[DFT (r2SCAN)] SrAs2Se3S (P1), ordered P1 structure with 41% unlike-atom pairs: energy per atom referenced to the P1-ordered phase with 54% unlike pairs = 6.253 meV per atom
[MACE-MPA-0 (machine-learned potential)] Si4AsN3O2 (P1), ordered P1 structure with 46% unlike-atom pairs: energy per atom referenced to the P1-ordered phase with 54% unlike pairs = 0.000 meV per atom